First-principles data

formula & space group & case & theory & remark & result \\
\hline
Cu6ZnGa intermetallic & P-6m2 & - & PET-OMAD-S (machine-learned potential) & - & lowest optical phonon at the zone centre (negative if imaginary) 104.4 cm⁻¹ \\
K4Cd4As2BiSb & I4mm & - & PET-MAD-S 1.6 (machine-learned potential) & - & lowest optical phonon at the zone centre (negative if imaginary) 49.57 cm⁻¹ \\
Ti3Pb intermetallic & Pm-3m & - & EAM (force field) & - & lowest optical phonon at the zone centre (negative if imaginary) 86.87 cm⁻¹ \\
NiTa2Cl12 & P-1 & - & rVV10 & - & lowest optical phonon at the zone centre (negative if imaginary) 49.63 cm⁻¹ \\
Nb2MnIr2NiAl2 & P-4m2 & - & HSE & - & lowest optical phonon at the zone centre (negative if imaginary) -74.67 cm⁻¹ \\
barium yttrium nitride (Ba5YN6) & C2/m & - & MACE-MPA-0 (machine-learned potential) & - & lowest optical phonon at the zone centre (negative if imaginary) 32.47 cm⁻¹ \\
LuHBrI & P-3m1 & - & rev-vdW-DF2 & - & lowest optical phonon at the zone centre (negative if imaginary) 13.53 cm⁻¹ \\
Zn2HfSiO6 & R3 & - & SevenNet-0 (machine-learned potential) & - & lowest optical phonon at the zone centre (negative if imaginary) -88.76 cm⁻¹ \\
RhCu5 intermetallic & Cmmm & - & GGA-PBEsol & - & lowest optical phonon at the zone centre (negative if imaginary) 145.3 cm⁻¹ \\
ordered Sn0.3125Ge0.625Si0.0625 & P3m1 & - & MACE-MPA-0 (machine-learned potential) & - & lowest optical phonon at the zone centre (negative if imaginary) 21.63 cm⁻¹ \\
Pb3HgSSe3 & Cm & - & GGA-PBEsol & - & lowest optical phonon at the zone centre (negative if imaginary) 24.45 cm⁻¹ \\
Heusler InMnAu2 & - & - & GGA-PBEsol & - & lowest optical phonon at the zone centre (negative if imaginary) 79.12 cm⁻¹ \\
Hf3NiCo2 & P-3m1 & - & PET-OMat-S (machine-learned potential) & - & lowest optical phonon at the zone centre (negative if imaginary) 30.22 cm⁻¹ \\
WRu4Al3 intermetallic & I4/mmm & - & PET-OMat-S (machine-learned potential) & - & lowest optical phonon at the zone centre (negative if imaginary) 129.8 cm⁻¹ \\
SrNiGa6 intermetallic & P4/mmm & - & GGA-PBEsol & - & lowest optical phonon at the zone centre (negative if imaginary) 64.82 cm⁻¹ \\
KMgAsO4 & I-4 & - & GGA-PBEsol & - & lowest optical phonon at the zone centre (negative if imaginary) 87.28 cm⁻¹; mean electronic relative permittivity 2.403; long-wavelength refractive index (mean over directions) 1.550; birefringence (extraordinary less ordinary index) -0.004 \\
strontium uranium magnesium oxide (Sr2UMgO6) & Fm-3m & - & PBEsol+U & - & lowest optical phonon at the zone centre (negative if imaginary) -179.7 cm⁻¹ \\
Mg2ZnS2Se & Cmc21 & - & MACE-MPA-0 (machine-learned potential) & - & lowest optical phonon at the zone centre (negative if imaginary) 67.03 cm⁻¹ \\
Zr8Rh intermetallic & I4/mmm & - & MACE-MPA-0 (machine-learned potential) & - & lowest optical phonon at the zone centre (negative if imaginary) -40.66 cm⁻¹ \\
BeCd4Se3Te2 & Imm2 & - & SevenNet-l3i5 (machine-learned potential) & - & lowest optical phonon at the zone centre (negative if imaginary) 26.55 cm⁻¹ \\
calcium iron palladium germanide (CaFePdGe2) & I-4m2 & - & PET-OMat-S (machine-learned potential) & not the ground state & lowest optical phonon at the zone centre (negative if imaginary) 110.4 cm⁻¹ \\
Ag9Zn2 intermetallic & C2/m & - & MACE-MPA-0 (machine-learned potential) & - & lowest optical phonon at the zone centre (negative if imaginary) 53.99 cm⁻¹ \\
iron sulfide (Fe2S3) & P21/m & - & PET-OMat-S (machine-learned potential) & - & lowest optical phonon at the zone centre (negative if imaginary) 118.7 cm⁻¹ \\
Mg2Hg2SSe3 & P3m1 & - & GGA-PBEsol & - & lowest optical phonon at the zone centre (negative if imaginary) 20.07 cm⁻¹ \\
RhSn2 & Fm-3m & - & PET-OMat-S (machine-learned potential) & - & lowest optical phonon at the zone centre (negative if imaginary) 131.9 cm⁻¹ \\
lithium tantalum telluride (LiTaTe2) & P63/mmc & - & GGA-PBEsol & - & lowest optical phonon at the zone centre (negative if imaginary) 31.62 cm⁻¹ \\
HfMn4Zn intermetallic & F-43m & - & PET-OMat-S (machine-learned potential) & - & lowest optical phonon at the zone centre (negative if imaginary) 114.5 cm⁻¹ \\
Cr3Fe intermetallic & Pm-3n & - & GGA-PBEsol & doubtful & lowest optical phonon at the zone centre (negative if imaginary) 157.8 cm⁻¹ \\
In3Al2N3P2 & Cm & - & PET-OMat-S (machine-learned potential) & - & lowest optical phonon at the zone centre (negative if imaginary) 71.17 cm⁻¹ \\
Be2Si2P3Bi & C2 & - & PET-OMAD-S (machine-learned potential) & - & lowest optical phonon at the zone centre (negative if imaginary) 106.6 cm⁻¹ \\
MgMnAu2 & Fm-3m & - & SevenNet-l3i5 (machine-learned potential) & - & lowest optical phonon at the zone centre (negative if imaginary) 62.86 cm⁻¹ \\
C8H6Se2 & P21/c & keeping the C8H6S2 lattice & rVV10 & - & lowest optical phonon at the zone centre (negative if imaginary) 39.07 cm⁻¹ \\